Computed values

Formula; Symmetry; Case; Theory; Remark; Result
Ag7Al; C2/m; neutral Al_{Ag} (next to 12 Ag), Ag-rich limit, 32-atom supercell; BEEF-vdW; doubtful: it includes the strain energy of another functional's geometry; defect formation energy -0.4 eV
AgAu6Ni2PdSr2; C2; -; PBEsol; -; formation energy from the elements -0.4 eV atom⁻¹
Ni4Zn; R-3m; -; r²SCAN; -; "a-axis lattice constant 2.503 Å; c-axis lattice parameter 30.28 Å; density 9.099 g/cm3; mean nearest-neighbor separation 2.463 Å; shortest interatomic distance 2.450 Å"
Cl6CsHgTl; P312; Cd_{Tl}, 1 out of 6; r²SCAN; -; "a-axis lattice constant 6.856 Å; c-axis lattice parameter 7.808 Å; average distance from the dopant site to its 6 nearest neighbors 2.637 Å; volumetric strain based on volume per atom -0.380 %"
Nb4TeSe3S4; Pm; -; rVV10; -; "density 5.453 g/cm3; mean nearest-neighbor separation 2.582 Å; a-axis lattice constant 6.000 Å; b-axis length 3.424 Å; c-axis lattice parameter 12.98 Å; conventional unit cell angle β 99.13 deg"
In3SnBi; C2/m; -; HSE06; doubtful; electronic density of states near the Fermi level (within about 0.4 eV) 0.391 states/eV per atom
Co4Hf3In4Ni4Zr; P-43m; -; PBEsol; -; "electronic density of states near the Fermi level (within about 0.4 eV) 0.788 states/eV per atom; spin polarization near EF -9.89 %; largest local magnetic moment (spin contribution) 0.546 μ_B; energy of mixing ΔE_mix (reference states: HfCoNiIn and ZrCoNiIn, both in space group F-43m) 0.156 meV/atom"
CoCu2Ni3(11-20); P3m1; 4.9 Å thin film; r²SCAN; -; "electronic density of states near the Fermi level (within about 0.2 eV) 0.759 states/eV per atom; spin polarization near EF -58.85 %; largest local magnetic moment (spin contribution) 2.108 μ_B"